{"formula": "lone W adatom on 3% biaxially compressed Cu(111)", "xc": "transition-state theory on PBEsol with r2SCAN+rVV10's prefactor", "remark": "not checked against measurements; only a scale, as the barrier is under 3 kT", "site-to-site jump frequency per path along the easiest direction at 25 °C [s⁻¹]": 2.1e+11, "site-to-site jump frequency per path along the easiest direction at 100 °C [s⁻¹]": 3e+11, "site-to-site jump frequency per path along the easiest direction at 250 °C [s⁻¹]": 4.4e+11, "site-to-site jump frequency per path along the easiest direction at 400 °C [s⁻¹]": 5.4e+11}
{"formula": "a single Mn adatom on Ir(100)", "xc": "transition-state theory on RPBE with r2SCAN+rVV10's prefactor", "remark": "the same calculation in r2SCAN+rVV10 missed its lab check on barriers", "site-to-site jump frequency per path along the easiest direction at 25 °C [s⁻¹]": 5.4, "site-to-site jump frequency per path along the easiest direction at 100 °C [s⁻¹]": 1300, "site-to-site jump frequency per path along the easiest direction at 250 °C [s⁻¹]": 660000, "site-to-site jump frequency per path along the easiest direction at 400 °C [s⁻¹]": 2.1e+07}
{"formula": "a single Pd adatom on two layers of pseudomorphic Pd on W(110)", "xc": "transition-state theory on r2SCAN+rVV10", "remark": "not checked against measurements; the added element's arrangement is assumed", "site-to-site jump frequency per path along the easiest direction at 25 °C [s⁻¹]": 32000, "site-to-site jump frequency per path along the easiest direction at 100 °C [s⁻¹]": 1.3e+06, "site-to-site jump frequency per path along the easiest direction at 250 °C [s⁻¹]": 8.4e+07, "site-to-site jump frequency per path along the easiest direction at 400 °C [s⁻¹]": 8.5e+08}
{"formula": "a single Ti adatom on Re(0001)", "xc": "transition-state theory on r2SCAN+rVV10", "remark": "this method missed its lab check on barriers", "site-to-site jump frequency per path along the easiest direction at 25 °C [s⁻¹]": 2.4e+09, "site-to-site jump frequency per path along the easiest direction at 100 °C [s⁻¹]": 9.4e+09, "site-to-site jump frequency per path along the easiest direction at 250 °C [s⁻¹]": 4.5e+10, "site-to-site jump frequency per path along the easiest direction at 400 °C [s⁻¹]": 1.1e+11}
{"formula": "single W adatom on Ta(110) with 0.25 ML Ga substituted into the top layer", "xc": "transition-state theory on PBEsol with r2SCAN+rVV10's prefactor", "remark": "not checked against measurements; the added element's arrangement is assumed", "site-to-site jump frequency per path along the easiest direction at 25 °C [s⁻¹]": 4.1e-14, "site-to-site jump frequency per path along the easiest direction at 100 °C [s⁻¹]": 6.6e-09, "site-to-site jump frequency per path along the easiest direction at 250 °C [s⁻¹]": 0.0057, "site-to-site jump frequency per path along the easiest direction at 400 °C [s⁻¹]": 11}
{"formula": "N adatom on Rh(111)", "xc": "transition-state theory on PBEsol", "remark": "the same calculation in r2SCAN+rVV10 missed its lab check on barriers", "site-to-site jump frequency per path along the easiest direction at 25 °C [s⁻¹]": 1.4, "site-to-site jump frequency per path along the easiest direction at 100 °C [s⁻¹]": 550, "site-to-site jump frequency per path along the easiest direction at 250 °C [s⁻¹]": 490000, "site-to-site jump frequency per path along the easiest direction at 400 °C [s⁻¹]": 2.1e+07}
{"formula": "isolated Zr atom adsorbed on bare α-SiO2(0001) terminated by Si–O–Si siloxane bridges", "xc": "transition-state theory on PBEsol with r2SCAN+rVV10's prefactor", "remark": "the same calculation in r2SCAN+rVV10 missed its lab check on barriers", "site-to-site jump frequency per path along the easiest direction at 25 °C [s⁻¹]": 2.4e+09, "site-to-site jump frequency per path along the easiest direction at 100 °C [s⁻¹]": 1e+10, "site-to-site jump frequency per path along the easiest direction at 250 °C [s⁻¹]": 5.4e+10, "site-to-site jump frequency per path along the easiest direction at 400 °C [s⁻¹]": 1.3e+11}
{"formula": "Cl adatom on Mo(211)", "xc": "transition-state theory on PBEsol with r2SCAN+rVV10's prefactor", "remark": "the same calculation in r2SCAN+rVV10 missed its lab check on barriers", "site-to-site jump frequency per path along the easiest direction at 25 °C [s⁻¹]": 9500, "site-to-site jump frequency per path along the easiest direction at 100 °C [s⁻¹]": 540000, "site-to-site jump frequency per path along the easiest direction at 250 °C [s⁻¹]": 5.4e+07, "site-to-site jump frequency per path along the easiest direction at 400 °C [s⁻¹]": 6.9e+08}
{"formula": "a single V adatom on bare Si(100), with buckled dimers (p(2×2))", "xc": "transition-state theory on PBEsol with r2SCAN+rVV10's prefactor", "remark": "the same calculation in r2SCAN+rVV10 missed its lab check on barriers; the adatom is metastable, as it's lower once it enters or rearranges the surface; it lies within the top layers, so is no ordinary adatom; assumes that the spin changes freely along the path; functionals disagree on its spin", "site-to-site jump frequency per path along the easiest direction at 25 °C [s⁻¹]": 4.1e-17, "site-to-site jump frequency per path along the easiest direction at 100 °C [s⁻¹]": 3.5e-11, "site-to-site jump frequency per path along the easiest direction at 250 °C [s⁻¹]": 0.00021, "site-to-site jump frequency per path along the easiest direction at 400 °C [s⁻¹]": 1.2}
{"formula": "single Pd adatom on fully H-passivated 4H-SiC(0001), one H on every outermost Si atom", "xc": "transition-state theory on r2SCAN+rVV10", "remark": "this method missed its lab check on barriers", "site-to-site jump frequency per path along the easiest direction at 25 °C [s⁻¹]": 1.2e+09, "site-to-site jump frequency per path along the easiest direction at 100 °C [s⁻¹]": 5.7e+09, "site-to-site jump frequency per path along the easiest direction at 250 °C [s⁻¹]": 3.2e+10, "site-to-site jump frequency per path along the easiest direction at 400 °C [s⁻¹]": 8.5e+10}
{"formula": "isolated Mo adatom on graphene under 3% biaxial tensile strain", "xc": "transition-state theory on rev-vdW-DF2", "remark": "the same calculation in r2SCAN+rVV10 missed its lab check on barriers; assumes that the spin changes freely along the path; functionals disagree on its spin; the prefactor is assumed, and may be tenfold off", "site-to-site jump frequency per path along the easiest direction at 25 °C [s⁻¹]": 2.1e+06, "site-to-site jump frequency per path along the easiest direction at 100 °C [s⁻¹]": 5.2e+07, "site-to-site jump frequency per path along the easiest direction at 250 °C [s⁻¹]": 2.2e+09, "site-to-site jump frequency per path along the easiest direction at 400 °C [s⁻¹]": 1.9e+10}
{"formula": "atomic Rh on a single HfS2 sheet (1T polytype, isolated adatom)", "xc": "transition-state theory on rev-vdW-DF2 with r2SCAN+rVV10's prefactor", "remark": "the same calculation in r2SCAN+rVV10 missed its lab check on barriers", "site-to-site jump frequency per path along the easiest direction at 25 °C [s⁻¹]": 0.0061, "site-to-site jump frequency per path along the easiest direction at 100 °C [s⁻¹]": 5.6, "site-to-site jump frequency per path along the easiest direction at 250 °C [s⁻¹]": 14000, "site-to-site jump frequency per path along the easiest direction at 400 °C [s⁻¹]": 1e+06}
{"formula": "single Co adatom on Ru(0001) with 0.25 ML Ir substituted into the top layer", "xc": "transition-state theory on r2SCAN+rVV10", "remark": "not checked against measurements; the added element's arrangement is assumed", "site-to-site jump frequency per path along the easiest direction at 25 °C [s⁻¹]": 1.1e+09, "site-to-site jump frequency per path along the easiest direction at 100 °C [s⁻¹]": 5.3e+09, "site-to-site jump frequency per path along the easiest direction at 250 °C [s⁻¹]": 3.2e+10, "site-to-site jump frequency per path along the easiest direction at 400 °C [s⁻¹]": 8.5e+10}
{"formula": "single V adatom on a WSe2 monolayer", "xc": "transition-state theory on PBEsol with r2SCAN+rVV10's prefactor", "remark": "the same calculation in r2SCAN+rVV10 missed its lab check on barriers; a closer site of lower spin may have been missed", "site-to-site jump frequency per path along the easiest direction at 25 °C [s⁻¹]": 33, "site-to-site jump frequency per path along the easiest direction at 100 °C [s⁻¹]": 6600, "site-to-site jump frequency per path along the easiest direction at 250 °C [s⁻¹]": 2.8e+06, "site-to-site jump frequency per path along the easiest direction at 400 °C [s⁻¹]": 8.1e+07}
{"formula": "individual Ni atom on an uncovered RuO2(110) substrate", "xc": "transition-state theory on r2SCAN+rVV10 with rev-vdW-DF2's prefactor", "remark": "this method missed its lab check on barriers; the slab's magnetism may be an artefact", "site-to-site jump frequency per path along the easiest direction at 25 °C [s⁻¹]": 1.5e+07, "site-to-site jump frequency per path along the easiest direction at 100 °C [s⁻¹]": 1.8e+08, "site-to-site jump frequency per path along the easiest direction at 250 °C [s⁻¹]": 3.3e+09, "site-to-site jump frequency per path along the easiest direction at 400 °C [s⁻¹]": 1.6e+10}
{"formula": "a single Re adatom on Zn(0001)", "xc": "transition-state theory on PBEsol with r2SCAN+rVV10's prefactor", "remark": "the same calculation in r2SCAN+rVV10 missed its lab check on barriers; functionals disagree on its spin", "site-to-site jump frequency per path along the easiest direction at 25 °C [s⁻¹]": 1.1e-07, "site-to-site jump frequency per path along the easiest direction at 100 °C [s⁻¹]": 0.0010, "site-to-site jump frequency per path along the easiest direction at 250 °C [s⁻¹]": 31, "site-to-site jump frequency per path along the easiest direction at 400 °C [s⁻¹]": 9700}
{"formula": "Re adatom on Pd(111)", "xc": "transition-state theory on r2SCAN+rVV10 with PBEsol's prefactor", "remark": "this method missed its lab check on barriers; functionals disagree on its spin; the slab's magnetism may be an artefact; only a scale, as the barrier is under 3 kT", "site-to-site jump frequency per path along the easiest direction at 100 °C [s⁻¹]": 2.6e+11, "site-to-site jump frequency per path along the easiest direction at 250 °C [s⁻¹]": 5.5e+11, "site-to-site jump frequency per path along the easiest direction at 400 °C [s⁻¹]": 8.3e+11}
{"formula": "single Ir atom adsorbed on the Au(111) surface at a biaxial tensile strain of 1.5%", "xc": "transition-state theory on RPBE with r2SCAN+rVV10's prefactor", "remark": "not checked against measurements; functionals disagree on its spin", "site-to-site jump frequency per path along the easiest direction at 25 °C [s⁻¹]": 1.6e+10, "site-to-site jump frequency per path along the easiest direction at 100 °C [s⁻¹]": 4.5e+10}
{"formula": "a single Mo adatom on one layer of pseudomorphic Ru on Pt(111)", "xc": "transition-state theory on PBEsol", "remark": "not checked against measurements; the added element's arrangement is assumed", "site-to-site jump frequency per path along the easiest direction at 25 °C [s⁻¹]": 400000, "site-to-site jump frequency per path along the easiest direction at 100 °C [s⁻¹]": 9.2e+06, "site-to-site jump frequency per path along the easiest direction at 250 °C [s⁻¹]": 3.3e+08, "site-to-site jump frequency per path along the easiest direction at 400 °C [s⁻¹]": 2.4e+09}
{"formula": "a single Sn adatom on bare TiC(100)", "xc": "transition-state theory on r2SCAN+rVV10", "remark": "this method missed its lab check on barriers; only a scale, as the barrier is under 3 kT", "site-to-site jump frequency per path along the easiest direction at 25 °C [s⁻¹]": 1.1e+11, "site-to-site jump frequency per path along the easiest direction at 100 °C [s⁻¹]": 1.8e+11, "site-to-site jump frequency per path along the easiest direction at 250 °C [s⁻¹]": 3.5e+11, "site-to-site jump frequency per path along the easiest direction at 400 °C [s⁻¹]": 5e+11}
{"formula": "single Ta atom adsorbed on the Ti(0001) surface at a biaxial tensile strain of 3%", "xc": "transition-state theory on r2SCAN+rVV10", "remark": "not checked against measurements; functionals disagree on its spin; the prefactor is assumed, and may be tenfold off; only a scale, as the barrier is under 3 kT", "site-to-site jump frequency per path along the easiest direction at 25 °C [s⁻¹]": 1.2e+12, "site-to-site jump frequency per path along the easiest direction at 100 °C [s⁻¹]": 2e+12, "site-to-site jump frequency per path along the easiest direction at 250 °C [s⁻¹]": 4.2e+12, "site-to-site jump frequency per path along the easiest direction at 400 °C [s⁻¹]": 6.7e+12}
{"formula": "atomic Mo on a single ZrS2 sheet (1T polytype, isolated adatom)", "xc": "transition-state theory on rev-vdW-DF2 with r2SCAN+rVV10's prefactor", "remark": "the same calculation in r2SCAN+rVV10 missed its lab check on barriers; assumes that the spin changes freely along the path", "site-to-site jump frequency per path along the easiest direction at 25 °C [s⁻¹]": 4.8e-14, "site-to-site jump frequency per path along the easiest direction at 100 °C [s⁻¹]": 8.4e-09, "site-to-site jump frequency per path along the easiest direction at 250 °C [s⁻¹]": 0.0080, "site-to-site jump frequency per path along the easiest direction at 400 °C [s⁻¹]": 17}
{"formula": "F adatom on V(110)", "xc": "transition-state theory on PBEsol", "remark": "the same calculation in r2SCAN+rVV10 missed its lab check on barriers", "site-to-site jump frequency per path along the easiest direction at 25 °C [s⁻¹]": 9.5e+08, "site-to-site jump frequency per path along the easiest direction at 100 °C [s⁻¹]": 5.2e+09, "site-to-site jump frequency per path along the easiest direction at 250 °C [s⁻¹]": 3.7e+10, "site-to-site jump frequency per path along the easiest direction at 400 °C [s⁻¹]": 1.1e+11}
{"formula": "single Ag atom adsorbed on the Al(111) surface at a biaxial tensile strain of 1.5%", "xc": "transition-state theory on PBEsol with r2SCAN+rVV10's prefactor", "remark": "not checked against measurements; only a scale, as the barrier is under 3 kT", "site-to-site jump frequency per path along the easiest direction at 25 °C [s⁻¹]": 1.3e+11, "site-to-site jump frequency per path along the easiest direction at 100 °C [s⁻¹]": 2.2e+11, "site-to-site jump frequency per path along the easiest direction at 250 °C [s⁻¹]": 3.7e+11, "site-to-site jump frequency per path along the easiest direction at 400 °C [s⁻¹]": 5e+11}